[r2SCAN+rVV10 on rescaled r2SCAN geometries] TaC [Fm-3m], I bound to the C vacancy (remark: not checked against measurements; the small cell strains the interstitial, raising its energy; the small cell strains the trapped impurity, raising its energy): log10 of the vacancies per host atom needed to trap half of the I (100 °C) = -72.7, log10 of the vacancies per host atom needed to trap half of the I (400 °C) = -40.0, log10 of the vacancies per host atom needed to trap half of the I (800 °C) = -24.8
[r2SCAN+rVV10 on rescaled r2SCAN geometries] IrO2 [P4_2/mnm], I bound to the Ir vacancy (remark: not checked against measurements; the small cell strains the interstitial, raising its energy): log10 of the vacancies per host atom needed to trap half of the I (100 °C) = -117.3, log10 of the vacancies per host atom needed to trap half of the I (400 °C) = -65.0, log10 of the vacancies per host atom needed to trap half of the I (800 °C) = -40.8